β-Ga2O3 (space group C2/m), Pt on Ga's site, charge -1, on the Ga site with 6 O at 1.94 to 2.07 Å / r²SCAN / mean Bader charge on 3 Ga atoms at 3.3 Å from the defect centre: 1.91 e / mean Bader charge on 2 Ga atoms at 3.4 Å from the defect centre: 1.90 e / atoms-in-molecules (AIM) charge of one gallium atom 3.5 Å from the defect's center: 1.91 e / atoms-in-molecules (AIM) charge of one oxygen atom 4.8 Å from the defect's center: -1.30 e / atoms-in-molecules (AIM) charge of one oxygen atom 5.0 Å from the defect's center: -1.29 e
zinc-blende GaP, O$_\text{P}$–N$_\text{P}$ center, charge +1 / r²SCAN / atoms-in-molecules (AIM) charge of one gallium atom 3.8 Å from the defect's center: 1.01 e / atoms-in-molecules (AIM) charge of one gallium atom 4.1 Å from the defect's center: 0.94 e / mean Bader charge on 2 P atoms at 4.9 Å from the defect centre: -0.80 e / mean Bader charge on 2 P atoms at 5.2 Å from the defect centre: -0.81 e / atoms-in-molecules (AIM) charge of one phosphorus atom 5.7 Å from the defect's center: -0.80 e
cubic GaAs, Zn$_\text{Ga}$–Si$_\text{As}$ center, charge 0 / r²SCAN / mean Bader charge on 3 Ga atoms at 3.0 Å from the defect centre: 0.49 e / mean Bader charge on 2 As atoms at 3.0 Å from the defect centre: -0.65 e / atoms-in-molecules (AIM) charge of one arsenic atom 3.1 Å from the defect's center: -0.66 e / mean Bader charge on 2 Ga atoms at 4.2 Å from the defect centre: 0.66 e / mean Bader charge on 3 Ga atoms at 5.0 Å from the defect centre: 0.66 e / mean Bader charge on 2 As atoms at 5.0 Å from the defect centre: -0.64 e